Simulation summary

| compound | symmetry | case | theory | remark | result |
|---|---|---|---|---|---|
| Pt$_{2}$MnZr (100) surface | I4/mmm, #139 | 8.0 Å film | r2SCAN | - | magnetic moment 1.04 Bohr magnetons per atom |
| RuPt8 | I4/mmm | (110) surface, 5.9 Å film | vdW-DF-cx | - | calculated bandgap energy 0.00 eV |
| GaPTe$_{2}$Se$_{2}$ | P1, #1 | - | HSE06 | - | a-axis length 6.133 Å; cell length b 6.153 Å; c-axis length 6.362 Å; crystallographic density D$_{x}$ 4.612 g/cm³; avg. NN distance r$_{NN}$ 2.337 Å; average bond length from Ga to its 4 closest atoms 2.541 Å |
| Ru$_{7}$B$_{3}$ | P6$_{3}$mc, #186 | O substitutional on B, 1 in 12 | r2SCAN | - | a-axis length 7.451 Å; c-axis length 4.737 Å; mean distance between the dopant and its 6 nearest neighbours 2.369 Å; atomic volume change ΔΩ/Ω$_{0}$ 0.850 % |
| GaAl$_{2}$ScO$_{6}$ | R3, #146 | - | LDA | - | average volume per atom 9.3 Å^3/atom |
| Hf$_{3}$Si$_{2}$ | P4/mbm, #127 | Fe substitutional on Hf (6-fold site), 1 in 18 | LDA | doubtful: it includes the strain energy of another functional's geometry | substitutional energy 2.39 eV |
| KTaO3 | Pm-3m | neutral H interstitial, 40-atom cell, from the pure elements | PBEsol | doubtful | defect formation energy 0.99 eV |
| 2H-ScCuO2 | P63/mmc | V substituting for Sc, 1 in 8 | PBEsol | - | cell spin magnetic moment 2 μ_B; largest on-site spin moment 1.585 μ_B |